Simulation summary

hydroxylated α-Al₂O₃(0001) with 15.3 bridging OH/nm², reaction O-H* + Co(iPr-amd)2 → O-Co(iPr-amd)* + HiPr-amd (first ligand exchange; iPr-amd = N,N'-diisopropylacetamidinato), 1.37 nm² supercell / r2SCAN+rVV10 (remark: a bond of the adsorbed molecule has already changed) / zero-point energy correction to the adsorption energy before reaction -0.01 eV
wurtzite aluminum nitride, complex of Zn on the Al site and a vacancy on the Al sublattice, total magnetization (μB): 3 for q = +1, 2 for q = 0 / r2SCAN (remark: the same atoms are lower as another defect; the spin is unsure; may be a broken-symmetry spin state; such values missed their lab check) / effective vibrational energy ħΩ of the charge +1 state along the +1/0 configuration coordinate 41 meV / Franck–Condon energy EFC in final charge state 0, from the ground-state geometry of initial charge state +1 0.49 eV / Huang–Rhys factor on the q = 0 potential energy surface, starting from the q = +1 structure 7.7 / effective vibrational energy ħΩ of the charge 0 state along the +1/0 configuration coordinate 48 meV / PL FWHM (0 K, electron capture, initial charge +1) 0.45 eV
gas-phase reaction W(CO)5(PF3) → W(CO)5 + PF3 / PBE0-D3(BJ) (remark: this method missed its lab check) / reaction entropy ΔSr (298 K, 1 bar) 170 J/(mol K)
β-Si₃N₄(0001) slab terminated by 6.0 NH₂ and 6.0 NH per square nanometer of surface, C atom (in C4H12N2Si; bonded to 3 H and N; one of 4 alike) of the adsorbed product of the step N-SiH(NMe2)2* + H → N-Si(NMe2)2* + H2 (earlier: SiH(NMe2)3 binds at N-H and loses NMe2 as HNMe2), areal coverage of 0.67 per square nanometer / r2SCAN on r2SCAN+rVV10 geometries (remark: the product may have lower forms) / ground-state q_Bader(C) 0.40 e / Bader charge on C in the core-hole state, including the charge of the hole -0.75 e / screening electrons gained by the adsorbate with the core hole (Bader count, which overstates charge transfer) 0.10 / initial-state ΔBE(C 1s) range across like atoms (max − min) 0.22 eV
amorphous-phase LaAlO₃, reaction Al-O + NH3 → Al-NH2 + H-O of one molecule with one Al-O bond, at a 1.79 Å scissile bond chosen as representative, where the attacked aluminum has 4 O ligands and the leaving oxygen binds 2 Al and 1 La at 93° and 126° to the bond / PBE0-D3(BJ) on r2SCAN+rVV10 geometries (remark: barely checked against measurements; a learned potential made the glass; other bonds change too; probably about 0.2 eV too low, to judge by coupled cluster on molecules; the search is unsure in glasses with a metal; the attacked bond doesn't fully break; includes a lasting rearrangement of the glass) / ETS (vs. free gas + empty glass) 2.20 eV
amorphous InGaZnO₄ quenched at 3 K/ps, H atom (neighbours In at 1.76 Å (which has 4 O); nearest O at 2.60 and 2.62 Å) at an O vacancy holding two H (charge 0; as two H on metals; the missing O was bonded to 2 In and 2 Zn; nearest metals In at 2.0 Å, Zn at 2.0 Å, Zn at 2.2 Å, In at 2.7 Å and Ga at 3.3 Å) / LAK on r2SCAN geometries (remark: such values missed their lab check, which had only other elements; a learned potential made the glass) / C_Q(²H) 0.054 MHz / quadrupole asymmetry parameter η 0.23
α-cristobalite SiO2(101) with 4.9 single silanols per nm², band of the Hf-O stretch of OH bonded to Hf (mixed with the bend of OH bonded to Hf; the 2nd highest in wavenumber of 3 such; one mode per cell) at the reacting site before the step Hf-O-H* + InMe3 → Hf-O-InMe2* + CH4 (earlier: HfCl4 binds at O-H and loses Cl as HCl, then H2O replaces the grafted group's Cl with OH, releasing HCl (three times)), 1.6 nm² cell / rev-vdW-DF2 (remark: not checked against measurements; less sure, as it couples to atoms that were held) / surface-normal component of the infrared intensity per cell 1.1 km/mol
amorphous In-Ga oxide (In:Ga = 1:5), O atom (neighbours Ga at 1.88 Å (which has 4 O), Ga at 1.98 Å (6 O), Ga at 2.00 Å (5 O), Ga at 2.30 Å (5 O)), defect-free, quenched sample 1, 1 eV broadening, energy scale calibrated to ZnO's measured peak / r2SCAN with half a core hole (remark: such values missed their lab check; a learned potential made the glass) / O K-edge XANES onset energy at σ = 0.25 Mb 533.15 eV / E_centroid (O K-edge XAS, 528–548 eV) 538.99 eV / oxygen K-edge absorption peak energy (1st of 2 peaks) 535.6 eV / photon energy of O K-edge absorption peak 2 of 2 537.7 eV